Calculated properties

Crystal; System; Method; Remark; Result
polar orthorhombic (Pca21) ZrO2 with Sc on 12.5% of the cation sites and compensating vacancies on 3.12% of the O sites; stress-free, one quasi-random Zr28Sc4O62 cell; DFT-LDA; "not checked against measurements; the polar phase is strongly distorted"; one third of the trace of the optical dielectric tensor 5.39
H-covered Si(001)-2×1; reaction SnCl2(g) + H* → SnHCl2* (insertion in a surface bond) at a surface Ge atom next to Si, 2.36 nm² cell; r²SCAN+rVV10; -; "Δμ⊥ per cell (TS minus unreacted surface, positive toward vacuum) -0.53 e Å; Hirshfeld partial charge of the reacting Ge at the TS 0.07 e; Hirshfeld partial charge of the reacting H at the TS -0.11 e; Hirshfeld partial charge of the reacting Sn at the TS 0.29 e; change in the cell's outward dipole (with the products adsorbed, from the surface before the step) -0.45 e Å"